[r2SCAN+rVV10] amorphous SiO2 with 4.1 OH per nm², reaction O-Si(NCO)3* + H2O → O-Si(NCO)2(OH)* + HNCO (co-reactant's ligand exchange; following O-H* + Si(NCO)4 → O-Si(NCO)3* + HNCO; the grafted Si is bonded to one O of the surface), 1.45 nm² cell (remark: this method missed its lab check on barriers; a higher saddle may lie on the way; one patch of a glass that a learned potential made): E_act (adsorbed reactants → TS) = 0.80 eV, ETS relative to the separated reactants = 0.23 eV, reverse barrier height measured from the adsorbed product state = 1.17 eV
[rev-vdW-DF2//r2SCAN+rVV10] clean Si(001)-(2×1) surface, reaction Si4H10(g) → Si2H5* + Si2H5* (dissociative adsorption; the two halves go to the two atoms of one dimer) at whichever two nearby dimer atoms give the lowest path (bare Si and bare Si), cell cross-section 2.36 nm² parallel to the surface (remark: r2SCAN+rVV10 missed its lab check on barriers): barrier height referenced to the adsorbed state = 0.42 eV, transition state energy with respect to the isolated reactants = -0.51 eV, reverse activation energy = 2.19 eV, overall energy barrier (largest rise from any state to a later one) = 0.42 eV
[r2SCAN+rVV10] β-Si3N4(0001) with 6.0 NH2 and 6.0 NH per nm², etch step (*N)2(*NH)Si(OCH3) + H2O(g) → (*N)2(*NH)Si(OH) + CH3OH(g) (H2O replacing OCH3), 1.50 nm² cell (remark: this method missed its lab check on barriers; a lower path may exist): E_act (adsorbed reactants → TS) = 2.50 eV, barrier height relative to the separated reactants = 1.96 eV, activation energy of the reverse reaction starting from the adsorbed products = 2.79 eV
[HSE06-D3(BJ)//r2SCAN+rVV10] Ge(100)-(2×1), with one H on each dimer atom, etch step Br2(g) → Br (on a further H) + Br (on the site's own Ge and its neighbour Ge), with the surface's Ge-Ge (the named bond) and Ge-H parted, which frees HBr (the first reaction of Br2 near the Ge-Ge dimer bond of (*Ge)2(*GeH)GeBr), 1.28 nm² cell (remark: r2SCAN+rVV10 missed its lab check on barriers; another bond may react more easily): E_act (adsorbed reactants → TS) = 0.43 eV, barrier height relative to the separated reactants = -0.02 eV, reverse activation energy = 1.22 eV